{"formula": "Ga4Al2N3P3", "sg": "P2", "case": "Zn incorporated on the Al sublattice (ZnAl) (site 1 of 2), 1 of 8 replaced", "xc": "SevenNet-l3i5 (machine-learned potential)", "substitution energy E_sub [eV]": 1.36}
{"formula": "Ti3NbC2N2", "sg": "R3m", "case": "P substituting for C (next to 6 Ti), 1 in 8", "xc": "BEEF-vdW", "remark": "doubtful: it includes the strain energy of another functional's geometry", "substitution energy E_sub [eV]": 1.31}
{"formula": "MgIn2O4", "sg": "Imma", "case": "Pb substituting for In (6-fold site), 1 in 8", "xc": "DFT-PBEsol", "substitution energy E_sub [eV]": 2.42}
{"formula": "ordered Mg0.25Cd0.25Zn0.5Te", "sg": "Pm", "case": "neutral Zn vacancy (VZn) (site 1 of 2), periodic cell with 32 atoms", "xc": "TASK", "remark": "doubtful: the moment doesn't fit the electron count, so bands are partly filled on this k-mesh", "net magnetic moment of the simulation cell (spin only) [Bohr magnetons]": 0.993, "largest atomic spin magnetic moment [Bohr magnetons]": 0.136}
{"formula": "Y5Bi4Se", "sg": "I4/m", "xc": "DFT-PBEsol", "D(E) averaged from about 0.2 eV below to about 0.2 eV above E_F [states/eV per atom]": 0.247, "shear modulus (VRH average) [GPa]": 36.39, "Hill-averaged Young's modulus [GPa]": 91.62, "elastic stiffness coefficient c11 [GPa]": 140.4, "elastic stiffness coefficient c12 [GPa]": 35.01, "elastic stiffness coefficient c13 [GPa]": 15.91}
{"formula": "RbAg3Te2", "sg": "P-3m1", "case": "neutral interstitial Li atom (Li_{i}), periodic cell with 36 atoms", "xc": "DFT-r2SCAN", "maximum displacement of a host atom from its unrelaxed position [Å]": 0.397}
{"formula": "In7As2Sb5", "sg": "P1", "case": "S substituting for As (site 2 of 2), 1 in 4", "xc": "DFT-PBEsol", "remark": "doubtful", "substitution energy E_sub [eV]": -0.25}
{"formula": "molybdenum mononitride", "sg": "P3m1", "case": "Ti incorporated on the Mo sublattice (TiMo), 1 of 18 replaced", "xc": "PET-OMAD-S (machine-learned potential)", "substitution energy E_sub [eV]": -3.32}